First-principles data

Crystal; Symmetry; Method; Crystallographic density Dx [g/cm³]; ΔE vs. competing phases [meV per atom]
double perovskite Ba2MnMoO6; #225; r2SCAN+U; 6.28; -38